First-principles data

anatase TiO<sub>2</sub>, Ni<sub>Ti</sub>, net spin 1 μB at charge +1 and 0 μB at charge 0
functional: DFT (r2SCAN)
remark: the same atoms are lower as another defect; from an extrapolated curve; such values missed their lab check
lattice relaxation energy in charge state +1, starting from the relaxed structure of charge state 0: 0.80 eV
electron–phonon coupling strength (Huang–Rhys factor) in charge state +1, from the geometry of charge state 0: 20

gas-phase reaction Ni(CH<sub>3</sub>O)Cl + CH<sub>3</sub>OH → Ni(CH<sub>3</sub>O)<sub>2</sub> + HCl
functional: CCSD(T)//ωB97X-D3(BJ)
remark: the same calculation in ωB97M-V missed its lab check on transition metals' reaction enthalpies; a large T1 diagnostic
molar reaction enthalpy Δ<sub>r</sub>H at T = 298 K: 67.4 kJ/mol

non-crystalline In<sub>2</sub>O<sub>3</sub>, reaction In-O + H2 → In-H + H-O of one molecule with one In-O bond, at one 2.11 Å bond picked for a low transition state, with the attacked In bonded to 5 O, and the leaving O to 4 In at angles of 105°, 109° and 121° to the bond
functional: r²SCAN+rVV10
remark: this method missed its lab check on reaction energies; a learned potential made the glass; other bonds change too; the search is unsure in glasses with a metal; reducing the cations instead may be far more favourable; the molecule falls apart with no barrier; the attacked bond doesn't fully break
product-state energy with the free molecule plus empty glass as the zero of energy (negative = more stable): -0.28 eV

amorphous In-Ga mixed oxide with a molar In-to-Ga ratio of 1:1, O atom (bonded to 3 In at 2.07 to 2.11 Å), defect-free, quenched sample 7
functional: LAK on r²SCAN geometries
remark: such values missed their lab check; a learned potential made the glass
C_Q(¹⁷O): 3.79 MHz

SF<sub>6</sub>/hydroxylated bixbyite Y<sub>2</sub>O<sub>3</sub>(111), bridging OH density 3.1 nm⁻², coverage 0.52 per nm², intact
functional: r²SCAN+rVV10
remark: not checked against measurements; at best metastable, as a reacted form is lower in r2SCAN+rVV10
adsorption energy E<sub>ads</sub> (negative = exothermic): -0.46 eV

the gas-phase protolysis Ti(CH3)Cl3 + HCOOH → Ti(HCOO)(CH3)Cl2 + HCl
functional: collision-limit rate theory on PBE0-D3(BJ)//ωB97X-D3(BJ)
remark: the same calculation in ωB97M-V missed its lab check on rates; no saddle was found, and the real rate may be far lower; a second search found a slower path, over a saddle
common logarithm of an upper bound on the second-order rate coefficient in cm³ molecule⁻¹ s⁻¹ at 100 °C in the infinite-pressure limit: -13.3
common logarithm of an upper bound on the second-order rate coefficient in cm³ molecule⁻¹ s⁻¹ at 200 °C in the infinite-pressure limit: -12.6
common logarithm of an upper bound on the second-order rate coefficient in cm³ molecule⁻¹ s⁻¹ at 300 °C in the infinite-pressure limit: -12.1
common logarithm of an upper bound on the second-order rate coefficient in cm³ molecule⁻¹ s⁻¹ at 400 °C in the infinite-pressure limit: -11.8

cubic MgO (Fm-3m, cubic), N<sub>O</sub>–B<sub>Mg</sub> pair, charge +1, spin 1/2, about Cs symmetry, nucleus: B with 2 O at 1.41 Å, 1 N at 1.44 Å and 3 Mg at 2.43 to 2.47 Å, part of the defect, 1.44 Å from the atom with the most spin
functional: hybrid DFT (HSE06)
remark: this charge is never the stable one
nuclear quadrupole coupling constant of ¹¹B: 3.45 MHz
quadrupole asymmetry parameter: 0.28
net spin within the atom's Voronoi cell: -0.009 electrons
s-projected spin magnetization within the atom's PAW sphere: -0.006 electrons
local p-channel spin population (PAW-sphere projection): -0.017 electrons

gas-phase dissociative ionization e⁻ + LaCl2(OEt) → LaCl2⁺ + OEt + 2 e⁻
functional: B2GP-PLYP-D3(BJ)//ωB97X-D3(BJ)
remark: not checked against measurements; a structure keeps a stray imaginary mode
reaction threshold energy from thermochemistry at 0 K: 10.91 eV

reaction Rh(C2H4)2(acac)* → Rh(CH3C(O)CHC(CH2)O)(C2H4)2* + H* on Rh(211) precovered with 7.9 O per nm², 1.78 nm² cell, acac: acetylacetonate
functional: harmonic transition-state theory on RPBE//rev-vdW-DF2
remark: the surface itself rearranges; any barrier to entering the layer is left out; may be too fast, as any rise to the separated fragments isn't counted
log10 of the reactive sticking coefficient at 300 °C, neglecting site blocking by the layer: -26.0

the reaction Co(tmeda)Cl2* → Co(tmeda)Cl* + Cl* on Si-terminated CoSi2(111) precovered with 5.4 CH3 per nm², 1.49 nm² cell, tmeda: tetramethylethylenediamine
functional: r²SCAN+rVV10//rev-vdW-DF2
remark: the same calculation in rev-vdW-DF2 missed its lab check on clean surfaces' barriers; the surface itself rearranges; the barrier may be too low, as DFT didn't follow the whole path
activation energy from the adsorbed reactant: 0.05 eV

zinc-blende Si<sub>0.5</sub>Ge<sub>0.5</sub> (F-43m, cubic), Re<sub>Si</sub>, an ordered alloy, in its lowest form at each charge
functional: DD-r²SCAN
remark: not checked against measurements
charge-state +1 relaxation volume, Fermi level pinned to the valence band edge: 4.9 Å3
ΔV<sub>rel</sub> (q = +1, E<sub>F</sub> = E<sub>C</sub>): 2.3 Å3
dΔE_f/dε for (001) in-plane biaxial strain (positive in tension), q = +1, ε<sub>F</sub> = 0 at the VBM: -34 meV/%
formation energy change per unit tensile strain under [110] uniaxial stress, q = +1, E<sub>F</sub> at the valence band maximum: -17 meV/%

initially clean (100) surface of ZrN after 7.2 N per nm² have each been replaced by 2 O, 0.84 nm² cell
functional: r²SCAN+rVV10
remark: a rebuilt layer, which a real surface needn't reach
broken backbonds per supercell: 2

cubic Al<sub>2</sub>Sc (Fd-3m, cubic), unsupported 1.09-nm-thick nanosheet with (111) faces, made, 9 atomic layers, both faces Al-terminated and cut 1.64 Å above the next Sc layer, 300 K, current along [1-21]
functional: RPBE on rescaled r²SCAN geometries
remark: not checked against measurements
G<sub>ball</sub>/W: 7.39 G₀/nm
ballistic conductance per unit cross-sectional area: 0.519 ×10¹⁵ S/m²
ballistic conductance per unit area normalised by its bulk value: 0.968
CRTA conductivity divided by the bulk value at identical τ: 0.953

α-cristobalite SiO<sub>2</sub>(101) with 4.9 Q³ silanols/nm², C atom (in a molecule with no bond to the surface; bonded to 2 H, C and Si) of intact adsorbed Si(nPr)(OMe)3, coverage 0.61 per nm²
functional: PBEsol ΔSCF on r²SCAN+rVV10 geometries
remark: not checked against measurements
core-level C 1s binding-energy shift (relative to C bonded to 2 H, C and Si in gaseous Si(nPr)(OMe)3): 0.73 eV

W (Pm-3n), interstitial He, most stable site, He next to 4 W
functional: DFT (r2SCAN)
energy quantum of the softest of the three localised helium vibrations with the host held fixed: 52 meV
intermediate ħω of the three localized He modes in a rigid host lattice: 52 meV
energy of the highest of the three local vibrational modes of He in a frozen host lattice: 84 meV

reaction RuH<sub>2</sub>(PF<sub>3</sub>)<sub>4</sub>* → RuH(PF<sub>3</sub>)<sub>4</sub>* + H* on Al-terminated RuAl(100) precovered with 2.5 CH<sub>3</sub> per nm², 1.61 nm² cell
functional: optB88-vdW//rev-vdW-DF2
remark: the same calculation in rev-vdW-DF2 missed its lab check on clean surfaces' barriers; an adsorbed state may be short-lived; only an estimate, as no saddle converged; the top lies below the separated reactants or products
activation energy from the adsorbed reactant: -0.02 eV